Calculated properties

* Mg2LaY2 [Cmcm], (001) surface, 5.5 Å film: hybrid DFT (HSE06) work function 3.31 eV
* Ir2Rh7 [P-31m], (11-20) surface, 7.0 Å film: DFT (LDA) work function 5.00 eV
* (100)-oriented monoclinic B1 Ca3 Ir2 surface [C2/c, monoclinic], 13.4 Å thick: DFT (r2SCAN) work function 2.99 eV
* (110)-oriented orthorhombic As1 Cu3 Se4 surface [Pmn21, orthorhombic], 10.1 Å thick: DFT-PBEsol work function 5.36 eV